Calculated properties

Compound, Case, Method, Remark, Result
bare (010) face of beta-Ga2O3, "surface Ga atom (bonded to 3 O, and to Cl of the adsorbate; 0.1 Å below the adsorbate-free surface's top heavy atom; one of 4 alike) beside reacted SiCl4 (split into Cl2Si (on O) and 2 × Cl (on Ga)), coverage 0.73 per nm²", r2SCAN ΔSCF on r2SCAN+rVV10 geometries, "its lab check passed, but had no case like this; the surface is metastable, as it has a lower form; other products may be lower", "XPS chemical shift of Ga 2p3/2 from the substrate component 0.42 eV; Ga 2p3/2 core-level shift excluding final-state screening, relative to the same line of the substrate 0.48 eV; final-state (screening) contribution to the Ga 2p3/2 binding energy shift from the substrate line -0.06 eV"
clean (10-10)-oriented GaN surface, "surface Ga atom (bonded to 3 N, and to O of the adsorbate; level with the adsorbate-free surface's top heavy atom; Ga-N 1.85 to 1.98 Å, Ga-adsorbate O 1.89 Å) beside reacted hexafluoroacetylacetone (enol) (split into C5HF6O2 (on Ga and N) and H (on N)), coverage 1.01 per nm²", PBEsol ΔSCF on r2SCAN+rVV10 geometries, "its lab check passed, but had no case like this; other products may be lower", XPS chemical shift of Ga 2p3/2 from the substrate component 0.03 eV